DFT results

[HSEsol+SOC] MgZrCo2(110) slab in Fm-3m, d_slab = 8.6 Å (remark: doubtful: it includes the strain energy of another functional's geometry): surface energy = 2.4 J/m2
[optB88-vdW] Ti2TaMn(110) slab in P4/mmm, d_slab = 16.8 Å (remark: doubtful: it includes the strain energy of another functional's geometry): surface energy = 2.3 J/m2
[LDA] TiRh2Al in I4/mmm, (100) surface, 4.1 Å film (remark: doubtful: it includes the strain energy of another functional's geometry): surface energy = 2.5 J/m2
[SG4] Ca5Zn4Ga(101) slab in P4/mmm, d_slab = 14.2 Å (remark: doubtful: it includes the strain energy of another functional's geometry): surface energy = 0.9 J/m2